Computed values

r2SCAN run on molybdenum mononitride (MoN) [Pnma], Ru in an interstitial position finished: QTAIM atomic charge q(Ru) = 0.33 e, Ru site moment, m(Ru) = 0.0 μB, defect relaxation volume = 20.2 Å³, minimum Ru-N distance = 1.90 Å, minimum Ru-Mo distance = 2.44 Å
PBE0-D3(BJ) on r2SCAN+rVV10 geometries run on borophosphosilicate glass with three B and two P to 14 Si (modelled as Si28B6P4O75), one Xe atom, at one cell's lowest site, centred 2.95 Å from the nearest atom of the undisturbed glass, closest contact Xe to O 3.20 Å (remark: not checked against measurements; the glass is a bond-switching model) finished: gas insertion energy E_ins (w.r.t. the free gas, negative for binding) = -0.13 eV
ωB97M-V//r2SCAN+rVV10 run on pristine β-Ga2O3(010), ligand transfer O* + SiF4 → O-SiF3* + F*, which hands F to a top Ga atom (originally bonded to 3 O), 1.37 nm² supercell (remark: not checked against measurements; a higher saddle may lie on the way; the saddle covers only a later part of the step; the surface is metastable, as it has a lower form) finished: activation barrier relative to the adsorbed state = 0.16 eV, transition-state energy relative to the separated reactants = -1.98 eV
r2SCAN run on α-quartz silicon dioxide [P3_221], F on the O site, net spin moment: 0 μB for charge +1, 1 μB for charge 0 (remark: one charge is never the lowest (negative U); one vibration describes it poorly; such barriers missed their lab check, and real ones can be far lower) finished: E_b,p (classical, CC diagram, q = 0 before capture) = 0.58 eV
LDA run on antimony-doped Hf0.5Zr0.5O2 in the polar Pca2_1 phase, Sb on 12.5% of cation sites with compensating V_O on 3.12% of O sites, fully relaxed, one Hf14Zr14Sb4O62 SQS, uniform switching through the tetragonal P4_2/nmc structure (remark: not checked against measurements) finished: ΔE_sw (switching barrier) = 43.1 meV per formula unit, energy difference between the reversed and initial states at fixed dopant positions = 26.9 meV per formula unit, spontaneous polarization P_s (half the switched charge along c) = 40.7 μC cm⁻²
transition-state theory on optB88-vdW//r2SCAN+rVV10 run on pristine W(110), reaction [C4H10O3P]H* + HfCp(NMe2)3 → [C4H10O3P]Hf(C5H5)(NMe2)2* + HNMe2 (HfCp(NMe2)3 = (cyclopentadienyl)tris(dimethylamido)hafnium) at a full inhibitor layer of butylphosphonic acid (bound by BuPO3H2 → PC4H10O3* + ½ H2; 5.4 per nm²), less one molecule per cell,, 1.48 nm² surface unit cell, gas-phase pressure of 10 Pa (remark: not checked against measurements; a higher saddle may lie on the way; an unconfirmed saddle; the reference layer relaxed to a lower form; with estimated vibrations) finished: Arrhenius activation energy of the surface reaction starting from the adsorbed state at 250 °C = 1.22 eV, log k (base 10, k in s⁻¹) for the surface reaction from the adsorbed state at 250 °C = -3.5, log10 of the reaction probability per impingement at T = 250 °C = -16.1
PBE0-D3(BJ) run on gaseous [Sc(NMe2)3]2 finished: dipole moment of the molecule, μ = 0.55 D, orbital energy of the HOMO = -5.60 eV, theoretical E_gap (HOMO-LUMO) = 4.86 eV, ZPVE = 1281.6 kJ mol⁻¹, standard molar entropy S°_m(298 K) = 834 J/(mol K), harmonic frequency of the strongest IR band = 2945 cm⁻¹
ωB97M-V//ωB97X-D3(BJ) run on gas-phase elimination of the CF3⁻ anion from Zr(CF3)Cl3⁻ to leave ZrCl3 (remark: not checked against measurements) finished: dissociation energy at 0 K = 3.10 eV
RPBE on rescaled r2SCAN geometries run on CuAl2 [I4/mcm], free-standing 1.72 nm diameter [001] nanowire, 78 atoms per repeat, as Al52Cu26 (remark: not checked against measurements) finished: E − E_bulk per atom at 0 K = 0.248 eV per atom, excess energy normalized by the nominal surface area at 0 K = 1.15 J/m^2
LAK on r2SCAN geometries run on non-crystalline In-Zn oxide of metal composition In:Zn = 5:1, O atom (bonded to 3 In at 2.03 to 2.08 Å), no defects, quench #1 (remark: such values missed their lab check; a learned potential made the glass) finished: electric quadrupole coupling constant C_Q of the O-17 nucleus = 4.47 MHz
RPBE on rescaled r2SCAN geometries run on niobium arsenide (NbAs) [I4_1md], unsupported (001) film with a thickness of 1.77 nm, made, Nb-terminated upper face, dissimilar lower face, 12 atomic layers (remark: not checked against measurements) finished: E − E_bulk per atom at 0 K = 0.218 eV per atom, excess energy normalized by the nominal surface area at 0 K = 1.72 J/m^2
BEEF-vdW on rev-vdW-DF2 geometries run on clean copper (111) surface, ordered monolayer of the phosphonic acid C6H2F5O3P (R-PO(OH)2 → RPO3H* + ½ H2, R = pentafluorophenyl), surface density 3.64 molecules per nm², 2 in each cell (remark: not checked against measurements) finished: average reaction energy per adsorbate (uncoated surface and gas as reference, negative = favourable) = -1.24 eV, WF of the uncoated surface = 4.97 eV
r2SCAN run on amorphous InGaZnO4, Zn atom (neighbours O at 1.97, 2.00, 2.05 and 2.11 Å; nearest metal In at 2.98 Å; 1.86 Å from the defect) at an O vacancy (charge +2; the missing O was bonded to 1 In, 1 Ga and 2 Zn; nearest metals Zn at 1.9 Å, Ga at 2.4 Å, Zn at 2.5 Å, In at 2.6 Å and Ga at 3.4 Å) (remark: such values missed their lab check; a learned potential made the glass; includes a lasting rearrangement of the glass) finished: ⁶⁷Zn quadrupolar coupling constant C_Q = -13.0 MHz, EFG asymmetry parameter η = 0.43
rev-vdW-DF2 run on ring-C6 adsorbed on Al-terminated Al3Ta(110), ring-C6: a ring of bare carbon atoms finished: shortest C–Al bond length between adsorbate and surface = 1.91 Å, shortest C–Ta bond length between adsorbate and surface = 2.36 Å, d(C–C) in the adsorbate = 1.43 Å
RPBE//rev-vdW-DF2 run on CH3CHNHCH3* → CH3CNHCH3* + H* step on the Ni-terminated δ-Ni2Si(100) slab (axes b < a < c) (remark: not checked against measurements) finished: energy of reaction with all species adsorbed separately = 0.17 eV
HSE06 on r2SCAN geometries run on non-crystalline In-Ga oxide of metal composition In:Ga = 1:1, O atom (bonded to 2 In and 1 Ga; 3.38 Å from the defect) at interstitial H (charge -1; as a hydroxyl; nearest metals In at 2.7 Å, In at 2.7 Å, Ga at 2.9 Å, In at 3.0 Å and In at 3.0 Å) (remark: such values missed their lab check; a learned potential made the glass; metals trap two of the electrons, and in HSE06 such forms are almost never as stable as charge +1) finished: electric quadrupole coupling constant C_Q of the O-17 nucleus = 4.47 MHz